Mo(110), with half a layer of O in threefold hollows (2×1), surface Mo atom (bonded to 2 O and 10 Mo, and to N of the adsorbate; 1.1 Å below the adsorbate-free surface's top heavy atom) beside the adsorbed product of the step N2H4 → NHNH2* + H* (N2H4 dissociates at a bond to H), coverage 0.89 per nm²; PBEsol ΔSCF on r2SCAN+rVV10 geometries (remark: the product may have lower forms); Mo 3d5/2 core-electron binding energy (CEBE) from EF on a scale anchored to one measured line: 228.29 eV; Mo 3d5/2 relative binding energy (substrate line set to zero): 0.39 eV